First-principles data

| Crystal | Space group | Case | Functional | Remark | Result | experiment |
|---|---|---|---|---|---|---|
| HgMgSeTe | R3m, no. 160 | copper replacing mercury, 1 in 7 | MS2 | doubtful: it includes the strain energy of another functional's geometry | ΔE_sub 1.03 eV | - |
| (110) WFePt₂ surface | P4/mmm, no. 123 | 7.7 Å film | r2SCAN+rVV10 | - | E_vac − E_F 4.99 eV | - |
| CuSnSb | F-43m | Cd substituting for Cu, 1 in 8 | PET-OMat-S+D3(BJ) (machine-learned potential) | - | ΔE_sub 0.37 eV | - |
| (112̄0) Ti₃VAl₂N₂ surface | P3m1, no. 156 | 4.4 Å film | PBEsol | - | E_vac − E_F 3.74 eV | - |
| (100) YCo₄Sn₂Ge₄ surface | I4̄2m, no. 121 | 9.8 Å film | PBEsol | - | calculated E_g 0.00 eV | - |
| (110) AgCuSn surface | F4̄3m, no. 216 | 10.7 Å film | r²SCAN | - | mean nearest-neighbor separation 2.627 Å; separation of the film's two opposite outermost atomic planes 8.705 Å; separation of the closest pair of atoms 2.616 Å | - |
| (001) Zr₂TiRh₃ surface | Immm, no. 71 | 21.9 Å film | LDA | - | E_vac − E_F 4.06 eV | - |
| (112̄0) cobaltous oxide surface | P6₃mc, no. 186 | 8.6 Å film | HSE06 | not the ground state | calculated E_g 1.85 eV | - |
| Sc₂InSe | R3̄m, no. 166 | tin replacing indium, 1 in 7 | HSE06 | - | ΔE_sub -0.40 eV | - |
| MgScZn₃ | P2₁/m, no. 11 | neutral zinc vacancy (3-fold site), 40-atom cell, from the pure elements | r²SCAN | - | E_form 1.70 eV | - |
| Sr₄PtAg | P4/mmm, no. 123 | neutral strontium vacancy, 24-atom cell | SG4 | - | mean density of states in a window of roughly ±0.4 eV centred on E_F 0.518 states/eV per atom | - |
| (001) fcc aluminium surface | - | 10.0 Å film | r²SCAN | - | calculated E_g 0.00 eV | bulk Al (Fm-3m): band gap 0 eV (a metal, no gap) |
| (110) Nb₃Au₂ surface | I4/mmm, no. 139 | 4.8 Å film | HISS | - | E_vac − E_F 4.43 eV | - |
| MgCuAgTiS₄ | I4̄, no. 82 | - | HLE17 | doubtful | harmonic mean of the directional hole effective masses 1.687 m_0 | - |
| Sr₂NiF₆ | P3̄m1, no. 164 | - | HSE06 | - | Voigt–Reuss–Hill shear modulus 36.59 GPa; E_Hill 95.89 GPa; single-crystal elastic constant C11 130.6 GPa; single-crystal elastic constant C12 50.23 GPa; single-crystal elastic constant C13 65.84 GPa; single-crystal elastic constant C33 135.2 GPa | - |
| ScIn3Ga2N6 | P3m1 | neutral Sc-on-Ga antisite (site 1 of 2), 36-atom cell | DD-r2SCANH | - | calculated largest energy gap near the Fermi level 2.229 eV; calculated E_gap (HOMO-LUMO) 2.229 eV | - |
| (110) Ag₂SiAs₂ surface | I4̄2d, no. 122 | 14.4 Å film | r²SCAN | - | ionisation energy 5.04 eV | - |
| (112̄0) Ga₅N₂PAs₂ surface | R3m, no. 160 | 5.5 Å film | PBEsol | doubtful: the cell's symmetry or starting geometry may have kept it from a lower structure | ionisation energy 5.09 eV | - |
| (100) BaAu₂GaAl surface | I4̄m2, no. 119 | 6.7 Å film | r2SCAN+D3(BJ)-ATM+SOC | doubtful | E_vac − E_F 3.28 eV | - |
| CoPt3Cu8Al2 | Pm | - | MACE-MPA-0 (machine-learned potential) | - | transverse wave speed c_T in a polycrystalline solid 2.339 km/s; Θ_D (elastic) 329.0 K | - |
| MnAl₂ | Cmcm, no. 63 | - | r²SCAN | not the ground state | mean density of states in a window of roughly ±0.4 eV centred on E_F 0.435 states/eV per atom; spin polarization ratio near the Fermi energy -29.69 %; maximum local spin moment 2.742 Bohr magnetons | - |
| (010) Sc₆Ir₅Pt surface | Cmmm, no. 65 | 13.3 Å film | r2SCAN+SOC | - | mean density of states in a window of roughly ±0.2 eV centred on E_F 0.631 states/eV per atom | - |
| Nb4Co3IrPb4 | P-43m | - | SevenNet-0 (machine-learned potential) | - | V/N 19.3 Å³ per atom | - |
| Lu₃Sc₃In₂O | Fmm2, no. 42 | - | MACE-MPA-0 (machine-learned potential) | - | heat of formation -0.91 eV atom⁻¹ | - |